Calculated properties

With DFT (r2SCAN), we obtain for TiSi2O6 (space group Pbca, orthorhombic) a minimum Si–O interatomic distance of 1.62 angstrom and a minimum Ti–O interatomic distance of 1.80 angstrom.

Calculations on Cs2NpO2F4 (space group C2/m, monoclinic) with DFT (r2SCAN) yield a saturation magnetisation μ_0M_s of 0.064 T.

Calculations on Ca2Ga5Ge (space group Cmcm, orthorhombic) with DFT (r2SCAN) yield a Ga 4s electron count per atom (filled states) of 1.1, a DOS-weighted average of E − E_F over occupied Ga 4s states of -6.88 eV, a Ga 4p electron count per atom (filled states) of 2.3, a DOS-weighted average of E − E_F over occupied Ga 4p states of -3.64 eV, a Ge 4s electron count per atom (filled states) of 1.3 and a DOS-weighted average of E − E_F over occupied Ge 4s states of -8.97 eV.

With DFT (r2SCAN), we obtain for BaInAl (space group Pnma, orthorhombic) a bulk modulus K of 36 GPa.

Calculations on YNi2Ga2 (space group P4/nmm, tetragonal) with DFT (r2SCAN) yield a Drude plasma frequency of 4.65 eV, a Fermi velocity v_F (rms) of 4.65 ×10⁵ m/s, a ρ·λ of 11.2 ×10⁻¹⁶ Ω m², a min. plasma freq. of 3.56 eV, a largest principal value of ω_p of 5.11 eV and a ρλ product along the best axis of 9.17 ×10⁻¹⁶ Ω m².

With r²SCAN+rVV10, we obtain for Ba3B2Se6 (space group C2/m, monoclinic) a hole eff. mass (a direction) of 0.34 m₀ and a hole effective mass along the b axis of 0.42 m₀.

With r²SCAN+rVV10, we obtain for Ta2NiSe4S2 (space group C2/m, monoclinic) an avg. Bader vol. (Ni) of 12.6 Å3, an avg. Bader vol. (Ta) of 12.7 Å3, an avg. Bader vol. (Se) of 25.6 Å3 and an avg. Bader vol. (S) of 22.9 Å3.

With DFT (r2SCAN), we obtain for Pt2TiAl (space group I4/mmm, tetragonal) an absorption cross section per unit volume of a small sphere in water from 400 to 700 nm of 12 μm²/μm³ and an absorption cross section per unit volume of a small sphere in water from 700 to 1350 nm of 5.6 μm²/μm³.

With r²SCAN+U, we obtain for Ca2LaMn3O9 (space group Pnma, orthorhombic) a density of states at the Fermi level of 0.13 per eV per atom.

With DFT (r2SCAN), we obtain for Fe2Co3Ir4 (space group C2/m, monoclinic) a DOS at E_F with SOC of 0.81 per eV per atom and a cohesion energy calculated with SO coupling of 5.43 eV atom⁻¹.

With r²SCAN+rVV10, we obtain for ZrInBi2 (space group P4/mmm, tetragonal) a volume of 26.1 Å³ per atom.

Calculations on C30H37NO6 (space group P1, triclinic) with r²SCAN+SOC yield a SOC-induced valence-band spin splitting of 0.00 meV and a conduction-band spin splitting of 0.00 meV.

With DFT (r2SCAN), we obtain for CaPtSn2 (space group Cmcm) a density of states at the Fermi level of 0.29 per eV per atom.

With hybrid DFT (HSE06), we obtain for KLiWF6 (space group C2/c, monoclinic) a calculated bandgap energy of 2.18 eV.

Calculations on ZrNbAs (space group I4/mmm, tetragonal) with DFT (r2SCAN) yield an absorption cross section per unit volume of a small sphere in water from 400 to 700 nm of 13 μm²/μm³ and an absorption cross section per unit volume of a small sphere in water from 700 to 1350 nm of 4.6 μm²/μm³.

Calculations on Sr3Rh2Pd2As4 (space group P-3m1, trigonal) with DFT (r2SCAN) yield an ε_2^inter(0.5 eV) of 11, an ε_2^inter(0.75 eV) of 25, an ε_2^inter(1 eV) of 24, an ε_2^inter(1.25 eV) of 9.5, an ε_2^inter(1.5 eV) of 7.2 and an ε_2^inter(2 eV) of 14.

With DFT (r2SCAN), we obtain for Hf2Al4C5 (space group R-3m) an optical dielectric constant (real part, 633 nm) of 11 and a dielectric loss factor ε″ at 633 nm wavelength of 12.

Calculations on ScTiSi2 (space group Amm2, orthorhombic) with DFT (r2SCAN) yield a Sc 3d electron count per atom (filled states) of 2.1, a DOS-weighted average of E − E_F over occupied Sc 3d states of -2.08 eV, a Ti 3d electron count per atom (filled states) of 3.0, a DOS-weighted average of E − E_F over occupied Ti 3d states of -1.65 eV, a Si 3p electron count per atom (filled states) of 3.1 and a DOS-weighted average of E − E_F over occupied Si 3p states of -3.55 eV.

Calculations on PbNb5Se8 (space group C2/m) with DFT (r2SCAN) yield a DOS at E_F with SOC of 0.31 per eV per atom.

With DFT (r2SCAN), we obtain for W2CoP3 (space group C2/m, monoclinic) a mean atoms-in-molecules (AIM) charge on W of 1.00 e, a mean atoms-in-molecules (AIM) charge on Co of 0.24 e and a mean atoms-in-molecules (AIM) charge on P of -0.75 e.

Calculations on Cs3SmU2S6 (space group C2/m) with r²SCAN+rVV10 yield a formation enthalpy of -1.89 eV atom⁻¹.

Calculations on CsCl3 (space group R-3m, rhombohedral) with r²SCAN+rVV10 yield a splitting of the top two valence bands of 0.00 eV.

Calculations on Pt15Zn4Sb (space group P4/mmm, tetragonal) with DFT (r2SCAN) yield a Sb 5p electron count per atom (filled states) of 3.0 and a DOS-weighted average of E − E_F over occupied Sb 5p states of -5.87 eV.

Calculations on Y8RhZn2 (space group C2/m, monoclinic) with DFT (r2SCAN) yield an elastic modulus c46 of 4.1 GPa.